Formula & Space group & Case & Theory & Remark & Result & lab value \\
\hline
tetragonal O5 S1 Sn2 & P-42_1c & - & hybrid DFT (HSE06) & - & volume 17.6 Å³/atom & - \\
monoclinic As4 Ba3 Bi2 & C2/c & cell parameters taken from Ba3Bi2P4 & hybrid DFT (HSE06) & doubtful: the k-points may have missed a band edge, or a crossing of bands & calculated band gap 0.26 eV & - \\
orthorhombic Al8 Co1 Cu3 & C222 & - & MACE-MPA-0 (machine-learned potential) & - & formation energy -0.24 eV/atom & - \\
rhombohedral As3 Ga4 In3 P4 & R3m & - & hybrid DFT (HSE06) & doubtful: the cell may not be fully relaxed & lattice constant c 69.87 Å; shortest distance from Ga to its first shell of neighbours 2.363 Å; longest distance from Ga to its first shell of neighbours 2.477 Å & - \\
orthorhombic H1 Ni1 Se2 & Pmn2_1 & - & r2SCAN+rVV10 & - & density 5.371 g/cm³; mean distance to the nearest neighbour 1.918 Å; lattice constant a 3.476 Å; lattice constant c 5.077 Å; mean distance from the Se site to its first shell of neighbours 2.259 Å & - \\
trigonal Al1 As3 Ga3 Sb1 & P3m1 & - & PET-OMat-S (machine-learned potential) & - & elastic constant C44 28.03 GPa; Poisson's ratio (Hill average) 0.249; Vickers hardness (empirical estimate) 4.957 GPa; longitudinal speed of sound in a polycrystal 4.529 km/s; transverse speed of sound in a polycrystal 2.618 km/s; elastic Debye temperature 294.9 K & - \\
hexagonal tungstia & P6_322 & - & SCAN & - & onset of strong absorption (10 per μm) 2.283 eV; reflectance at 589 nm 32.02 %; refractive index at 589 nm 3.599; extinction coefficient at 589 nm 0.160; refractive index at 193 nm 0.932; extinction coefficient at 193 nm 1.288 & WO3 (P21/c): refractive index 2.5 (single crystal, 298 K, mean of principal indices, modified Chaulnes method) \\
Mg2Y2O5 & P63/mmc & on the lattice of Mg2Sc2O5 & mTASK & doubtful & hole mass (harmonic mean over directions) 1.448 m_e & - \\
monoclinic Ag1 Au6 Nb1 & C2/m & -3.6% [001] uniaxial strain & revTPSS & - & calculated band gap 0.00 eV & - \\
Li2TeI6 & R-3 & - & r2SCAN+D3(BJ) & - & hole mass (harmonic mean over directions) 1.309 m_e; shear modulus (Hill average) 8.62 GPa; Young's modulus (Hill average) 21.45 GPa; elastic constant C11 34.55 GPa; elastic constant C12 8.92 GPa & - \\
rhombohedral N8 Sc3 Ti5 & R-3m & +1% [1-100] uniaxial strain & DFT (r2SCAN) & - & lattice constant a 6.159 Å; lattice constant c 15.01 Å; density 4.944 g/cm³; mean distance to the nearest neighbour 2.145 Å; shortest distance from Sc to its first shell of neighbours 2.204 Å; longest distance from Sc to its first shell of neighbours 2.219 Å & - \\
orthorhombic Al3 As4 In2 P1 & Imm2 & - & DFT (r2SCAN) & - & formation energy -0.53 eV/atom & - \\